Computed values

Formula, Symmetry, System, Method, Result
cubic Ba₂SnTiO₆, Fm-3m, "(001) biaxial strain, ε_∥ = +2%, ε_⊥ = 0", GGA-PBE, E(ε) − E(0) 10.79 meV per atom; direction-averaged in-plane stress σ_ip (positive for tension) 6.254 GPa
monoclinic silver diphosphide, P2₁/c, "(001) biaxial strain, ε_∥ = +2%, ε_⊥ = 0", PET-MAD-S 1.6 (machine-learned potential), E(ε) − E(0) 6.812 meV per atom; direction-averaged in-plane stress σ_ip (positive for tension) 2.694 GPa
InGaAlP3, Cm, +1% uniaxial strain along [010], GFN1-xTB (tight binding), E(ε) − E(0) 0.623 meV per atom; longitudinal stress in uniaxial tension (+) or compression (−) 0.896 GPa
monoclinic CsBSe₃, P2₁/c, "-3% uniaxial deformation along [010], cell otherwise fixed", GGA-PBEsol, E(ε) − E(0) 2.296 meV per atom; longitudinal stress in uniaxial tension (+) or compression (−) -0.867 GPa